First-principles data

A neutral gallium-on-nickel antisite defect (GaNi) (site 2 of 3) in tetragonal La2Ni4GaSi3 (P-4m2) (30-site supercell) was studied in DFT-PBEsol, where its DOS within ~0.4 eV of EF equals 0.622 states/eV per atom.

Within PET-OMat-S (machine-learned potential), trigonal In4N3As (P3m1) is found to have a V/N of 18.9 Å³/atom.

The (110) surface of HfPdCu (I4mm) (7.1 Å film) was studied in DFT (r2SCAN), where its DOS within ~0.2 eV of EF equals 0.631 states/eV per atom.

monoclinic ordered NbMo3.5W2.5 (Pm) was studied in optB88-vdW, where its calculated band gap equals 0.00 eV.